First-principles data

Formula & Symmetry & Case & Functional & Remark & Result \\
\hline
WMoC(001) & P2₁2₁2 & 18.1 Å slab & DFT-PBEsol & - & mean NN distance 2.078 angstrom; film thickness measured between the outermost atomic centers 16.72 angstrom; shortest interatomic distance d_min 2.022 angstrom \\
ordered Zr₀.₂Ti₀.₈N(100) & C2/m & 17.5 Å slab & DFT-PBEsol & - & mean NN distance 2.039 angstrom; film thickness measured between the outermost atomic centers 16.31 angstrom; shortest interatomic distance d_min 1.887 angstrom \\
L10 PdNi(110) & - & 7.5 Å slab & DFT-PBEsol & - & mean NN distance 2.527 angstrom; film thickness measured between the outermost atomic centers 5.726 angstrom; shortest interatomic distance d_min 2.487 angstrom \\
PbZnSe₂ & R3m & nanosheet, number of layers: 1 & PBE+D3(BJ) & - & mean NN distance 2.593 angstrom; thickness d from the bottommost to the topmost atom 4.999 angstrom; cell parameter a 4.046 angstrom \\
RuNiAl3 & I4mm & (110) surface, 8.6 Å film & DFT-PBEsol & - & mean NN distance 2.460 angstrom; film thickness measured between the outermost atomic centers 6.731 angstrom; shortest interatomic distance d_min 2.351 angstrom \\
rutile VO2 & P42/mnm & (100) surface, 4.5 Å film & DFT (LDA) & doubtful & mean NN distance 1.755 angstrom; shortest interatomic distance d_min 1.750 angstrom \\
In4AlP3As2 & R3m & (11-20) surface, 4.2 Å film & DFT-PBEsol & - & mean NN distance 2.458 angstrom; film thickness measured between the outermost atomic centers 2.873 angstrom; shortest interatomic distance d_min 2.298 angstrom \\
WMoSi4 & P21/m & (010) surface, 6.8 Å film & DFT-PBEsol & - & mean NN distance 2.547 angstrom; film thickness measured between the outermost atomic centers 4.577 angstrom; shortest interatomic distance d_min 2.510 angstrom \\